Calculated properties

1. Au_2 on clean β-Si3N4(0001), most stable configuration found, no reaction with the surface: HSE06+D3(BJ)//r²SCAN+rVV10 (remark: the same calculation in r2SCAN+rVV10 missed its lab check; the surface is metastable, as it has a lower form; the flat form isn't level) average adatom–adatom binding energy per atom of the cluster, isolated-adatom reference (positive = attractive) 0.54 eV, energy to remove one atom from the cluster as an isolated adatom 1.08 eV, E_b = (E_slab + n E_atom − E_cluster/slab)/n 3.04 eV
2. W_4 on clean β-Mo2N(001), most stable configuration found, no reaction with the surface: GGA-PBEsol (remark: the same calculation in r2SCAN+rVV10 missed its lab check; rests on an intact structure that is metastable against reacting with the surface) average adatom–adatom binding energy per atom of the cluster, isolated-adatom reference (positive = attractive) 0.85 eV, energy to remove one atom from the cluster as an isolated adatom 1.70 eV, excess energy per atom relative to the bulk metal 1.93 eV, E_b = (E_slab + n E_atom − E_cluster/slab)/n 7.21 eV, fragmentation energy, N → 2 + 2 atoms, both fragments adsorbed 2.45 eV